{"compound": "Mo2Ga2C", "space_group": "P63/mmc", "method": "HSE06", "density of states within about 0.2 eV of the Fermi energy [states/eV per atom]": 0.276}
{"compound": "monoclinic Ca3Ge6Mg", "space_group": "Pm", "method": "rSCAN", "density of states within about 0.2 eV of the Fermi energy [states/eV per atom]": 0.158}
{"compound": "Ni2AuIn2", "space_group": "P3m1", "method": "HSE06", "density of states within about 0.2 eV of the Fermi energy [states/eV per atom]": 0.355}
{"compound": "monoclinic Co2FeNi6", "space_group": "C2/m", "method": "MS-B86bl", "density of states within about 0.2 eV of the Fermi energy [states/eV per atom]": 0.808, "DOS spin polarization near E_F [%]": -64.05, "maximum atom-resolved spin moment [Bohr magnetons]": 2.890}
{"compound": "W4CoAl3", "space_group": "Cm", "method": "HSE06", "density of states within about 0.2 eV of the Fermi energy [states/eV per atom]": 0.328, "DOS spin polarization near E_F [%]": -0.13, "maximum atom-resolved spin moment [Bohr magnetons]": 1.998}
{"compound": "tetragonal AgPt6Zr", "space_group": "P4/mmm", "system": "+1.2% biaxial strain in the (001) plane", "method": "r²SCAN", "density of states within about 0.2 eV of the Fermi energy [states/eV per atom]": 0.863, "E_strain [meV atom⁻¹]": 3.565, "mean in-plane stress σ_∥ (positive = tensile) [GPa]": 2.862}
{"compound": "alpha-tantalum hemicarbide", "space_group": "P-3m1", "method": "r²SCAN", "density of states within about 0.2 eV of the Fermi energy [states/eV per atom]": 0.233}
{"compound": "Hf2In2C", "space_group": "R-3m", "system": "+1.5% biaxial strain in the (0001) plane", "method": "r²SCAN", "density of states within about 0.2 eV of the Fermi energy [states/eV per atom]": 0.328, "E_strain [meV atom⁻¹]": 6.794, "mean in-plane stress σ_∥ (positive = tensile) [GPa]": 3.644}
{"compound": "V2NbGa2", "space_group": "P4/mbm", "system": "-0.8% uniaxial strain along [110]", "method": "HSE06", "density of states within about 0.2 eV of the Fermi energy [states/eV per atom]": 0.353, "E_strain [meV atom⁻¹]": 0.749, "tension-positive uniaxial stress [GPa]": -2.006}
{"compound": "tetragonal SbSn3", "space_group": "I-42d", "method": "GGA-PBEsol", "density of states within about 0.2 eV of the Fermi energy [states/eV per atom]": 0.485}
{"compound": "trigonal HfTe6TiV", "space_group": "P3m1", "system": "+1.6% biaxial strain in the (0001) plane", "method": "LDA", "density of states within about 0.2 eV of the Fermi energy [states/eV per atom]": 0.610, "DOS spin polarization near E_F [%]": 40.81, "maximum atom-resolved spin moment [Bohr magnetons]": 1.317}
{"compound": "Ge9Sn", "space_group": "I-4", "system": "-0.8% biaxial strain in the (001) plane", "method": "GGA-PBEsol", "density of states within about 0.2 eV of the Fermi energy [states/eV per atom]": 0.016, "E_strain [meV atom⁻¹]": 1.164, "mean in-plane stress σ_∥ (positive = tensile) [GPa]": -0.946}
{"compound": "Y5NiSe4", "space_group": "I4/m", "system": "+0.8% biaxial strain in the (001) plane", "method": "r²SCAN", "density of states within about 0.2 eV of the Fermi energy [states/eV per atom]": 0.690, "E_strain [meV atom⁻¹]": 1.608, "mean in-plane stress σ_∥ (positive = tensile) [GPa]": 1.265}
{"compound": "orthorhombic cobalt monoboride", "space_group": "Pnma", "system": "+3% shear strain between [100] and [010]", "method": "r2SCAN-L", "remark": "doubtful: the average over energy may be far from the value at the Fermi level itself, and can even change the other way", "density of states within about 0.2 eV of the Fermi energy [states/eV per atom]": 0.213}
{"compound": "rhombohedral Cu4PtZn2", "space_group": "R3m", "system": "on the lattice of NiZn2Cu4", "method": "HSE06", "density of states within about 0.2 eV of the Fermi energy [states/eV per atom]": 0.258}
{"compound": "tetragonal Cl5Hf2O", "space_group": "I4/mmm", "system": "+2% biaxial strain in the (001) plane", "method": "mBEEF", "density of states within about 0.2 eV of the Fermi energy [states/eV per atom]": 0.359}
{"compound": "hexagonal Cu4PtSr", "space_group": "P-6m2", "method": "r²SCAN", "density of states within about 0.2 eV of the Fermi energy [states/eV per atom]": 0.292}
{"compound": "hexagonal Ge2Ir6Si", "space_group": "P-62m", "method": "GGA-PBEsol", "density of states within about 0.2 eV of the Fermi energy [states/eV per atom]": 0.626, "C11 [GPa]": 338.6, "C12 [GPa]": 356.2, "C13 [GPa]": 187.4, "C33 [GPa]": 502.4, "C44 [GPa]": 104.0}
{"compound": "Ti2N2Se", "space_group": "P-3m1", "method": "GGA-PBEsol", "density of states within about 0.2 eV of the Fermi energy [states/eV per atom]": 0.170, "G_VRH [GPa]": 71.86, "Young's modulus (Voigt–Reuss–Hill average) [GPa]": 188.1, "C11 [GPa]": 267.7, "C12 [GPa]": 156.5, "C13 [GPa]": 97.61}
{"compound": "A15 PbV3", "method": "rSCAN", "density of states within about 0.2 eV of the Fermi energy [states/eV per atom]": 1.298}
{"compound": "B2 CoFe", "space_group": "Pm-3m", "system": "+0.8% uniaxial strain along [001]", "method": "r²SCAN", "density of states within about 0.2 eV of the Fermi energy [states/eV per atom]": 0.339, "⟨v_F⟩ [10⁵ m/s]": 6.695, "DOS spin polarization near E_F [%]": -24.33, "maximum atom-resolved spin moment [Bohr magnetons]": 3.099, "orbital magnetic moment of the most magnetic element [Bohr magnetons]": 0.045, "E_strain [meV atom⁻¹]": 0.431, "experimental value": "unstrained CoFe (CuZn type, Pm-3m): ordered moment = 3 μB (for Fe, ordered state)"}
{"compound": "trigonal Ga3Mn2", "space_group": "P-3m1", "system": "-1.2% biaxial strain in the (0001) plane", "method": "v2-sregTM", "density of states within about 0.2 eV of the Fermi energy [states/eV per atom]": 0.694, "DOS spin polarization near E_F [%]": 23.45, "maximum atom-resolved spin moment [Bohr magnetons]": 1.877}
{"compound": "PtNi9", "space_group": "P-6m2", "system": "spins ferromagnetic", "method": "GGA-PBEsol", "density of states within about 0.2 eV of the Fermi energy [states/eV per atom]": 2.024, "DOS spin polarization near E_F [%]": -82.47, "maximum atom-resolved spin moment [Bohr magnetons]": 0.691}
{"compound": "orthorhombic MoTa7", "space_group": "Pmmm", "method": "MS-B86bl", "density of states within about 0.2 eV of the Fermi energy [states/eV per atom]": 1.088}